Simulation summary

With r2SCAN+rVV10, we obtain for the reaction O-H* + O-Zr(OH)3* → (O)2Zr(OH)2* + H2O (condensation; following O-H* + ZrCl4 → O-ZrCl3* + HCl and then O-ZrCl3* + H2O → O-ZrCl2(OH)* + HCl and then O-ZrCl2(OH)* + H2O → O-ZrCl(OH)2* + HCl and then O-ZrCl(OH)2* + H2O → O-Zr(OH)3* + HCl; the grafted Zr is bonded to one O and one OH of the surface) on amorphous SiO2 with 4.1 OH per nm² (1.45 nm² cell) (remark: may be largely strain; one patch of a glass that a learned potential made) a length of the new Zr-O bond in the product of 2.02 Å.